First-principles data

amorphous InGaZnO4 of low density (4.75 g/cm³), Zn atom (bonded to 4 O; 3.92 Å from the defect) at an O vacancy holding one H (charge +1; as H on metal; the missing O was bonded to 1 In and 2 Ga; nearest metals In at 2.0 Å, Ga at 2.7 Å, Ga at 2.9 Å, Zn at 3.2 Å and Zn at 3.3 Å) by DFT (r2SCAN) (remark: not checked against measurements; a learned potential made the glass; includes a lasting rearrangement of the glass; without the cell's charged background, about 0.2 eV higher per unit of positive charge; with the core hole its sign may differ) -> ΔE$_B$(Zn 1s, initial state) with respect to the pristine-film Zn average 0.09 eV, defect-induced initial-state shift in the Zn 1s binding energy of the same atom -0.03 eV
amorphous Al$_2$O$_3$ surface at a coverage of 7.2 OH per nm², surface O atom (bonded to H and Al, and to Mg of the adsorbate; 0.2 Å below the adsorbate-free surface's top heavy atom) beside intact adsorbed MgCp2, areal coverage of 0.90 per square nanometer by HSE06 ΔSCF on r²SCAN+rVV10 geometries (remark: its lab check passed, but had no case like this; one small patch, and a learned potential made the glass; the surface is metastable, as it has a lower form; partly dissociated, with a bond stretched by over 18%; a bond of the surface opens) -> oxygen 1s ionisation energy referred to the adsorbate-free surface's vacuum level after calibration against a single measured line 536.77 eV, O 1s relative binding energy (substrate line set to zero) 0.78 eV